DFT results

Crystal, Space group, Theory, Remark, Enthalpy of formation [eV per atom], lab value
In2NP, R3m, DFT (LDA), -, -0.04, -
CSi5, P3m1, DFT-r2SCAN, doubtful: it includes the strain energy of another functional's geometry, 0.27, -
Li2HfZnIn2, I4mm, DFT (LDA), -, -0.27, -
SrCu2Al, R-3m, PET-MAD-S 1.6 (machine-learned potential), -, -0.26, -
Cu2PbSTeSe, P21, DFT-r2SCAN, -, -0.24, -
ZrTi3Pd2, Amm2, PET-OMat-S (machine-learned potential), -, -0.44, -
MgCuInTe3, Cm, DFT-PBEsol, -, -0.40, -
Ta2RhNiCu2Al2, P-4m2, DFT (LDA), -, -0.36, -
fluorite TiO2, Fm-3m, RPA@r²SCAN, -, -2.94, TiO2 (TiO2 type): formation enthalpy = -945 kJ/mol
Hf2ZrSiO8, I-4, r²SCAN+D3(BJ), doubtful: it includes the strain energy of another functional's geometry, -3.60, -
Au3NbSeTe3, R3m, DFT-PBEsol, -, -0.25, -
SnGe3Si6, Imm2, BEEF-vdW, -, 0.07, -